Simulation summary

crystal  case  functional  remark  result
O vacancy in amorphous In-Ga-Sn-Zn oxide (In:Ga:Sn:Zn = 2:1:1:2)  mean over 3 sites with 1 In + 1 Ga + 2 Zn around the O site  HSE06  a learned potential made the glass; probably too shallow; leaves out levels buried in the valence band; some of its traps are shallow in r2SCAN, and may ionise in a larger cell  occupied defect Kohn–Sham eigenvalue relative to the CBM, charge 0 -1.10 eV
an O vacancy holding one H in amorphous In-Si oxide (In:Si = 5:1)  mean over sites  HSE06 (relaxed in HSE06)  a learned potential made the glass; not checked against measurements; leaves out levels buried in the valence band, so may be too shallow; some of its traps are shallow in r2SCAN, and may ionise in a larger cell  occupied defect Kohn–Sham eigenvalue relative to the CBM, charge -1 -0.80 eV
oxygen vacancy in 3:1:2 amorphous In-W-Zn oxide (In:W:Zn cation ratio)  mean over 3 sites with 3 In + 1 Zn around the O site  HSE06  a learned potential made the glass; probably too shallow; leaves out levels buried in the valence band; some of its traps are shallow in r2SCAN, and may ionise in a larger cell  occupied defect Kohn–Sham eigenvalue relative to the CBM, charge 0 -1.25 eV
V_O+H complex in a-GaSnO with Ga:Sn = 1:1  mean over sites  r2SCAN  a learned potential made the glass; not checked against measurements; leaves out levels buried in the valence band, so may be too shallow; some of its traps are shallow in r2SCAN, and may ionise in a larger cell  occupied defect Kohn–Sham eigenvalue relative to the CBM, charge -1 -0.26 eV
V_O defect in amorphous In-Si oxide, In/Si = 14/1  mean over sites  HISS  a learned potential made the glass; leaves out levels buried in the valence band, so may be too shallow; some of its traps are shallow in r2SCAN, and may ionise in a larger cell  occupied defect Kohn–Sham eigenvalue relative to the CBM, charge 0 -1.27 eV